{"formula": "Mg₃Fe₉O₁₆", "sg": "#122", "case": "element: Fe", "xc": "PBEsol+U+V", "average Hubbard interaction ⟨U⟩ by the linear-response (LR) method [eV]": 5.86, "mean extended Hubbard parameter V for metal–ligand pairs (linear response) [eV]": 0.90, "d-orbital contribution to the valence band maximum from PBEsol+U+V [%]": 25}
{"formula": "SrLaFeMoO₆", "sg": "#11", "case": "element: Mo", "xc": "PBEsol+U+V", "average Hubbard interaction ⟨U⟩ by the linear-response (LR) method [eV]": 4.59, "mean extended Hubbard parameter V for metal–ligand pairs (linear response) [eV]": 1.09, "d-orbital contribution to the valence band maximum from PBEsol+U+V [%]": 49}